Computed values

gaseous InMe3(NHMe2), name: (dimethylamine)trimethylindium
functional: G0W0@ωB97X-D3(BJ)//ωB97X-D3(BJ)
remark: not checked against measurements
E<sub>B</sub> of occupied level 2 (numbered from the HOMO, degenerate levels grouped): 10.2 eV
E<sub>B</sub> of occupied level 3 (numbered from the HOMO, degenerate levels grouped): 12.9 eV
E<sub>B</sub> of occupied level 4 (numbered from the HOMO, degenerate levels grouped): 13.1 eV
E<sub>B</sub> of occupied level 5 (numbered from the HOMO, degenerate levels grouped): 14.1 eV
E<sub>B</sub> of occupied level 6 (numbered from the HOMO, degenerate levels grouped): 14.8 eV
E<sub>B</sub> of occupied level 7 (numbered from the HOMO, degenerate levels grouped): 16.0 eV

gaseous SnF4(AsH3), name: (arsine)tetrafluorotin
functional: G0W0@ωB97X-D3(BJ)//ωB97X-D3(BJ)
remark: not checked against measurements
E<sub>B</sub> of occupied level 2 (numbered from the HOMO, degenerate levels grouped): 14.4 eV
E<sub>B</sub> of occupied level 3 (numbered from the HOMO, degenerate levels grouped): 14.8 eV
E<sub>B</sub> of occupied level 4 (numbered from the HOMO, degenerate levels grouped): 15.4 eV
E<sub>B</sub> of occupied level 5 (numbered from the HOMO, degenerate levels grouped): 16.1 eV
E<sub>B</sub> of occupied level 6 (numbered from the HOMO, degenerate levels grouped): 16.1 eV
E<sub>B</sub> of occupied level 7 (numbered from the HOMO, degenerate levels grouped): 18.6 eV

gaseous InMe3(NMe3), name: trimethyl(trimethylamine)indium
functional: G0W0@ωB97X-D3(BJ)//ωB97X-D3(BJ)
remark: not checked against measurements
E<sub>B</sub> of occupied level 2 (numbered from the HOMO, degenerate levels grouped): 9.9 eV
E<sub>B</sub> of occupied level 3 (numbered from the HOMO, degenerate levels grouped): 12.4 eV
E<sub>B</sub> of occupied level 4 (numbered from the HOMO, degenerate levels grouped): 13.0 eV
E<sub>B</sub> of occupied level 5 (numbered from the HOMO, degenerate levels grouped): 13.1 eV
E<sub>B</sub> of occupied level 6 (numbered from the HOMO, degenerate levels grouped): 13.7 eV
E<sub>B</sub> of occupied level 7 (numbered from the HOMO, degenerate levels grouped): 14.0 eV

gaseous AlMe2F, name: fluorodimethylaluminium
functional: G0W0@ωB97X-D3(BJ)//ωB97X-D3(BJ)
remark: not checked against measurements
E<sub>B</sub> of occupied level 2 (numbered from the HOMO, degenerate levels grouped): 12.5 eV
E<sub>B</sub> of occupied level 3 (numbered from the HOMO, degenerate levels grouped): 14.0 eV
E<sub>B</sub> of occupied level 4 (numbered from the HOMO, degenerate levels grouped): 14.2 eV
E<sub>B</sub> of occupied level 5 (numbered from the HOMO, degenerate levels grouped): 14.2 eV
E<sub>B</sub> of occupied level 6 (numbered from the HOMO, degenerate levels grouped): 14.6 eV
E<sub>B</sub> of occupied level 7 (numbered from the HOMO, degenerate levels grouped): 14.7 eV